[RPBE+D4] Mg diffusion along the coincidence interface of Cu(111) with two sheets of graphene, supercell with 12:13 surface unit cells, rotation angle 16.1°, in-plane strains in graphene of -1.5% and -1.5% (remark: the same calculation in r2SCAN missed its lab check; an idealized interface; its electronic state is unsure; its dispersion energy is unsure): Mg–V pair migration energy along [-101] (Cu sites) = 0.83 eV, Mg–V pair migration energy along [1-21] (Cu sites) = 0.83 eV, activation energy for migration of the Mg interstitial or interstitialcy along [-101] = 0.00 eV, activation energy for migration of the Mg interstitial or interstitialcy along [1-21] = 0.00 eV
[r²SCAN] grain boundary diffusion of Mg along the Σ5 (310)[001] symmetric tilt grain boundary in fcc Cu (remark: this method missed its lab check): Mg–V pair migration energy along [001] (Cu sites) = 1.32 eV, Mg–V pair migration energy along [1-30] (Cu sites) = 1.38 eV, activation energy for migration of the Mg interstitial or interstitialcy along [1-30] = 1.52 eV